Simulation summary

* SiHCl3 adsorbed on bare Al(111), coverage 0.91 per nm², intact: r²SCAN+rVV10 (remark: partly dissociated, with a bond stretched by over 18%; at best metastable, as a reacted form is lower in r2SCAN+rVV10) deformation energy of the surface 0.17 eV, E_def(adsorbate) 4.17 eV, interaction energy (E_int) of the distorted fragments, adsorbate and surface -5.03 eV, non-local dispersion part of the adsorption energy -0.33 eV, ΔE_ZPE on adsorption -0.03 eV, highest normal-mode wavenumber of the adsorbate in the harmonic approximation 2190 cm⁻¹
* Si₂H₆ on aminated monoclinic-phase HfO₂(001), 3.8 μ₂-NH₂ and 3.8 μ₂-OH per nm², adsorbed as the whole molecule, 0.95 per square nanometre: r²SCAN+rVV10 (remark: the surface is metastable, as it has a lower form) deformation energy of the surface 0.02 eV, E_def(adsorbate) 0.02 eV, interaction energy (E_int) of the distorted fragments, adsorbate and surface -0.54 eV, non-local dispersion part of the adsorption energy -0.29 eV